formula  system  theory  remark  first-neighbour distance of the Cd atom [Å]
interstitial Cd in organosilicate glass (SiCOH) with CH2 making up a quarter of the inter-silicon bridges  q = +1, average of the lowest-energy sites of the cells  DFT-r2SCAN  this method missed its lab check; the glass is a bond-switching model  2.47